Calculated properties

## indium phosphide (F-43m), Be on In's site at the P core of the perfect 60° dislocation, Burgers vector 1/2⟨110⟩, line along ⟨110⟩, glide plane (111), core structure: glide set, with a 5/7 ring and a single period, one defect per 16.7 Å of line
r²SCAN results
remark: this method missed its lab check in Si; includes the potential of a charged line, which depends on the cell
defect–dislocation binding energy at EF = EV + 0.53 eV, positive for attraction: 0.71 eV
defect–dislocation binding energy at EF = EV + 0.89 eV, positive for attraction: 0.21 eV

## silicon carbide (P6_3mc), phosphorus replacing carbon at the silicon-core 30° Shockley partial basal dislocation, 4H polytype, Burgers vector 1/3⟨1-100⟩, line along ⟨11-20⟩, glide plane (0001), core structure: glide set, with its core atoms paired along the line, one defect per 12.3 Å of line
HSE06 on r²SCAN geometries results
remark: the same calculation in r2SCAN missed its lab check in Si
defect–dislocation binding energy at EF = EV + 0.72 eV, positive for attraction: 0.97 eV
defect–dislocation binding energy at EF = EV + 2.96 eV, positive for attraction: 0.97 eV